Simulation summary

Task: estimate the r²SCAN result for a (11-1)-oriented surface of CrBaTeO6 (C2, No. 5) (remark: may be polar).
Answer: surface energy 0.64 J/m²

Q: What does r²SCAN give for the (2-1-12) surface of FeTi3S6 (P-31c)?
A: The surface energy is 0.52 J/m².

Q: What does r²SCAN give for a (10-10)-oriented surface of aluminium carbide (Al4C3) (P6_3mc, No. 186)?
A: The surface energy is 1.65 J/m².

Q: What does r²SCAN give for the (010) surface of α-MnMoO4 (C2/m)?
A: The surface energy is 0.36 J/m².

Task: estimate the r²SCAN result for a (310)-oriented surface of SnZrO4 (Cmmm, No. 65).
Answer: surface energy 1.46 J/m²

Task: estimate the r²SCAN result for the (103) surface of Li2YTa2O7 (I4/mmm) (remark: perhaps lowered by a distortion).
Answer: surface energy 0.81 J/m²

Q: What does r²SCAN give for a (010)-oriented surface of Ga2Ta (Cmcm, No. 63)?
A: The surface energy is 1.62 J/m².

Task: estimate the r²SCAN result for a (001)-oriented surface of AlNi2Ho2 (Immm, No. 71) (non-spin-polarized).
Answer: surface energy 1.31 J/m²

Q: What does r²SCAN give for a (11-24)-oriented surface of Zr2Te3 (P-31c, No. 163)?
A: The surface energy is 0.54 J/m².

Task: estimate the r²SCAN result for a (311)-oriented surface of Ag2Mg (Cmcm, No. 63).
Answer: surface energy 0.97 J/m²

Task: estimate the r2SCAN+rVV10 result for a (10-14)-oriented surface of SnZnY (P6_3/mmc, No. 194).
Answer: surface energy 1.22 J/m²

Q: What does r²SCAN give for a (10-11)-oriented surface of CuSrGe (P-6m2, No. 187)?
A: The surface energy is 0.81 J/m².